SiMe3(NMe2) adsorbed on hydroxylated monoclinic HfO2(-111), with 2.3 terminal OH, 2.3 bridging OH and 2.3 H2O per nm², coverage 0.76 per nm², intact by RPBE-D3//r2SCAN+rVV10 (remark: not checked against measurements) => adsorbate binding energy E_b (more negative = stronger binding) -0.75 eV
Si(OEt)4 adsorbed on Si(111), with one H on each top Si atom, coverage 0.87 per nm², intact by r2SCAN+rVV10 => adsorption-induced deformation energy of the surface 0.01 eV, adsorbate strain energy (distortion/interaction analysis) 0.02 eV, adsorbate-surface interaction energy E_int at the adsorbed geometry -0.56 eV, nonlocal vdW term of the adsorption energy -0.45 eV